Calculated properties

- O-vacancy–F complex near the interface of Al-doped HfO2/SiO2 on Si(001), 0.5 Å into the amorphous SiO2 from interface 2, the first interface of SiO2 with HfO2: r2SCAN meta-GGA (remark: one site in one model; one charge is only metastable; the passivant doesn't stay bonded at the defect; the same calculation in HSE06 missed its lab check) (0/-1) charge transition level above the Si VBM -1.39 eV
- β-Si3N4(0001) surface terminated with 6.0 NH2 and 6.0 NH per nm², band of the Si-N stretch of NH2 bonded to Hf and Si (the lower in wavenumber of 2 such; one mode per cell) at the reacting site after the step N-H* + N-Hf(NH2)3* → (N)2Hf(NH2)2* + NH3 (earlier: HfCl4 binds at N-H and loses Cl as HCl, then NH3 replaces the grafted group's Cl with NH2, releasing HCl (three times)), in-plane cell area of 1.5 nm²: DFT (PBEsol) (remark: not checked against measurements; the product may have lower forms) per-cell infrared absorption intensity for light polarized normal to the surface 29 km/mol
- a-InGaZnO (In:Ga:Zn = 1:2:1), O atom (neighbours Ga at 1.81 Å (which has 4 O), In at 2.07 Å (4 O), In at 2.42 Å (6 O); 2.03 Å from the defect) at an O vacancy (charge +2; the missing O was bonded to 1 In and 2 Ga; nearest metals Ga at 2.0 Å, In at 2.4 Å, Ga at 3.0 Å, Ga at 3.1 Å and Ga at 3.2 Å), spectral broadening 1 eV, measured ZnO peak used as the energy calibration standard: r2SCAN with a full core hole (remark: such values missed their lab check; a learned potential made the glass) X-ray absorption onset E_onset at the O K edge (0.25 Mb criterion) 531.26 eV, normalized first moment of the O K-edge XAS spectrum over 528–548 eV 538.17 eV, photon energy of the 1st of 4 absorption maxima at the oxygen K edge 533.0 eV, energy position of oxygen K-edge XANES peak 2 of 4 536.0 eV, O K-edge absorption peak energy (3rd of 4 peaks) 538.5 eV, oxygen K-edge absorption peak energy (4th of 4 peaks) 544.1 eV
- surface of amorphous HfO2, initially bare, where 7.5 O per nm² are each replaced by 2 F, recoil ejection of HfF5 from the surface, outward normal recoil on the HfF5 moiety as a whole, bridging ligands shared with neighbours included, surface coordination 2 Hf-F/4 F-Hf, Hf 1.82 Å down from the highest atom, 1.19 nm² surface cell, 0 K: r2SCAN meta-GGA (remark: a learned potential made the glass) mean hafnium-fluorine bond length to the surface before the kick 2.12 Å, mean fluorine-hafnium bond length to the surface before the kick 2.09 Å, ⟨d(Hf-F)⟩ within the group before the kick 2.04 Å, pre-recoil total Bader charge of the fragment -0.74 e, QTAIM charge of the kicked Hf atom prior to the kick 2.80 e, mean Bader charge on the bonded F neighbors before the kick -0.77 e
- Ru(0001) (clean), band of the skeletal bend at Ru bonded to C and 9 Ru (mixed with the skeletal bend at CH2 bonded to C and three Ru; antisymmetric Ru-C stretch of CH2 bonded to C and three Ru; one mode per cell) at the reacting site after the step ZnEt2 → ZnEt* + Et*, in-plane cell area of 1.0 nm²: r2SCAN+rVV10 (remark: such values missed their lab check in r2SCAN+rVV10; the product may have lower forms) band position (harmonic approximation) 322 cm^-1, harmonic frequency of the deuterated isotopologue (D replacing H) 275 cm^-1
- Rh(100) surface carrying 20.9 adsorbed fluorine atoms per nm², with no termination before adsorption, reaction 1/2 F2(g) → F(surface), surface area of 1.15 nm² per cell: RPBE//r2SCAN+rVV10 (remark: r2SCAN+rVV10 missed its lab check; a rebuilt layer, which a real surface needn't reach; its electronic state is in doubt; r2SCAN+rVV10's magnetism here may be an artefact) average ΔE of reaction over the coverage range from zero to the present coverage -1.96 eV, mean differential reaction energy over the coverage step from 13.9 per nm² to this coverage -1.73 eV
- GaN(0001) with every top Ga atom capped, three in four by OH and one in four by H2O, reaction O-H* + InMe3 → O-InMe2* + CH4 (first ligand exchange), A = 1.05 nm² per surface cell: rev-vdW-DF2//r2SCAN+rVV10 (remark: not checked against measurements; the polar slab has an unscreened field) energy of reaction from isolated reactants to isolated products, at the best site identified -1.97 eV
- amorphous In-Ga-Zn oxide (In:Ga:Zn = 4:1:1), nearest metal to an H on metal at an O vacancy holding one H (charge +1): LAK ΔSCF on r2SCAN geometries (remark: not checked against measurements; a learned potential made the glass; without the cell's charged background, about 0.2 eV higher per unit of positive charge) Ga 2p BE shift vs. the defect-free film's Ga mean (average of 6 Ga sites) 0.15 eV, Ga 2p BE shift vs. the defect-free film's Ga mean (lowest of 6 Ga sites) -0.03 eV, shift in Ga 2p core-electron binding energy (ΔCEBE) from the Ga average of the film without defects, maximum of 6 gallium sites 0.54 eV
- reaction Cu(CF2C(O)CHC(CF3)O)(hfac)* → Cu(hfac)* + CF2C(O)CHC(CF3)O* on Al/Cu-terminated η2-CuAl(001) (axes b < c < a), hfac: hexafluoroacetylacetonate: harmonic transition-state theory on RPBE//rev-vdW-DF2 (remark: the barrier may be too low, as DFT didn't follow the whole path) log₁₀ of the forward rate constant kf (s⁻¹) at 200 °C 11.5, log₁₀ of the forward rate constant kf (s⁻¹) at 300 °C 11.7, log₁₀ of the forward rate constant kf (s⁻¹) at 400 °C 11.9, log10 of the site-normalized backward rate constant in s⁻¹ at unit coverages, 300 °C 4.0
- MgO [Fm-3m], B on Mg's site, net spin 1 μB at charge 0 and 0 μB at charge -1: DD-r2SCAN (remark: a lower electronic state was found; one vibration describes it poorly; such barriers missed their lab check, and real ones can be far lower) classical electron trapping barrier from configuration-coordinate potential energy curves, defect charge 0 before capture 0.36 eV, Marcus-theory energy barrier to electron capture, initial charge 0 0.20 eV
- tetragonal P4mm BaTiO3 (001) grown on a SrO-terminated SrRuO3(001) bottom electrode and capped with an Al(001) top electrode, in short circuit, 17 cation planes thick, ending in TiO2, cubic perovskite SrRuO3 and fcc Al strained to fit the film, abrupt single-domain model, polarized away from the top interface, reached by spontaneous reversal from the opposite polarity, at the interface that the polarization points toward: r2SCAN+rVV10 (remark: not checked against measurements; an electrode reconstructed) areal density of Ti(film)–Sr(electrode) contacts 25.4 per nm², shortest distance from a film titanium atom to an electrode strontium atom 3.41 Å, mean contact distance between the film's titanium and the electrode's strontium atoms 3.41 Å, areal density of Ba(film)–Sr(electrode) contacts 6.4 per nm², shortest distance from a film barium atom to an electrode strontium atom 4.01 Å, mean contact distance between the film's barium and the electrode's strontium atoms 4.01 Å
- amorphous HfO2/amorphous In3GaZn2O8 heterostructure, O atom (bonded to 4 Hf at 2.03 to 2.32 Å; 2.5 Å from the defect's centre; 3.3 Å into the amorphous HfO2 from the interface) at an O vacancy (charge 0; 4.4 Å into the amorphous HfO2 from the interface) in a stack: r2SCAN ΔSCF on HSE06 geometries (remark: atoms' shifts narrowly missed their lab check; one small model of the interface) O 1s core-level shift with respect to the mean binding energy in the interior of a-HfO2 without the defect 0.05 eV
- dissociation of adsorbed CH3OH into CH2OH* and H* on Al-terminated Ni2Al3(10-11): RPBE//rev-vdW-DF2 (remark: not checked against measurements) reaction energy for separately adsorbed reactants and products -0.39 eV
- InP, antisite In on the P sublattice, charge -1, spin 1/2, about Cs symmetry, nucleus: In with 4 P at 2.55 to 2.56 Å, 6.51 Å from the atom with the most spin, mean of 2 alike: HSE06 hybrid DFT spin density integrated over the atom's Voronoi cell 0.014 electrons, spin-up minus spin-down s occupation in the atom's PAW sphere 0.003 electrons, l = 1 component of the spin population in the atom's PAW sphere 0.009 electrons, d-orbital spin population in the atom's PAW sphere 0.004 electrons
- reaction SiH3N(CH3)2* → N(CH3)2* + SiH3* on Ni-terminated δ-Ni2Si(100) (axes b < a < c) precovered with 22.9 Ni per nm², in-plane cell area 1.05 nm²: optB88-vdW//rev-vdW-DF2 (remark: the same calculation in rev-vdW-DF2 missed its lab check on clean surfaces' barriers; a pose with a barely broken bond is lower; an adsorbed state may be short-lived; it may split as it lands) activation barrier relative to the adsorbed reactant 1.24 eV
- bilayer of MoSiGeN4 (N-Ge-N-Mo-N-Si-N from the bottom) on MoSi2N4 in AbBcBbA CaAbAaC stacking, atomic planes listed from the bottom, A/B/C for anions, layers strained to share one in-plane unit cell: optB86b-vdW (remark: not checked against measurements) total energy relative to AbBcBbA BcCaCcB stacking 4.73 meV per unit cell, vertical distance between the nearest atomic planes of adjacent layers 2.948 Å, electrostatic potential offset between vacuum plateaus (top minus bottom) 476.7 mV, rigid-layer shear mode frequency 16.2 cm^-1, rigid-layer LBM frequency 31.2 cm^-1